Computed values

Calculations on TaRhP in Pnma (r2SCAN structure, axes b < a < c) with HSE06 + Boltzmann transport with a constant mean free path (remark: not checked against measurements) yield an orbital MR (B ⊥ I, Bλ = 100 T nm, three-axis average) of 2.2 %, an orbital MR (B ⊥ I, Bλ = 1000 T nm, three-axis average) of 58 %, an orbital Δρ/ρ (B ∥ I, three-axis average, Bℓ = 100 T nm) of 1.8 % and an orbital Δρ/ρ (B ∥ I, three-axis average, Bℓ = 1000 T nm) of 38 %.